{"compound": "monoclinic Nb2Nd4Na2K2O13", "space_group": "C2/c", "method": "hybrid DFT (HSE06)", "remark": "4f levels left out", "theoretical energy gap [eV]": 5.49}
{"compound": "6H-Al3Pu", "method": "DFT (r2SCAN)", "theoretical energy gap [eV]": 0.00}